Calculations on MoVTi2N2 (Imm2) (-1% axial strain in the [010] direction) with PET-OMat-S (machine-learned potential) yield a V/N of 12.1 A^3/atom.
Calculations on In4Ga4Sb3As5 (P3m1) with MACE-MPA-0 (machine-learned potential) yield a formation enthalpy of -0.21 eV atom⁻¹.
Calculations on ferroelectric TaLiO3 with PBEsol yield a lowest zone-centre optic mode frequency (negative when imaginary) of 140.6 1/cm and a relative permittivity εr (electronic contribution, averaged over directions) of 5.189. In experiments on it, the electronic permittivity is 4.527 (single crystal, along c, 300 K, polarized infrared reflectivity).
With PBEsol, we obtain for AlGaP2 (R3m) (biaxially strained by -2.25% in the (11-20) plane) an E_strain of 11.67 meV/atom and an avg. in-plane stress (+ = tension) of -4.148 GPa.
With SevenNet-0 (machine-learned potential), we obtain for ZrHfCd2O6 (Fm-3m) a formation enthalpy of -2.18 eV atom⁻¹.
Calculations on MgZnF4 (Cmmm) with PBE yield a static εr of 6.6.
With HSEsol, we obtain for MoSnS4 (C2/m) a theoretical energy band gap of 0.00 eV.
With optB88-vdW, we obtain for WNbS2Te2 (P3m1) (+2.4% axial strain in the [1-100] direction) a density of states N(E) averaged over approximately EF ± 0.2 eV of 0.647 states/eV per atom.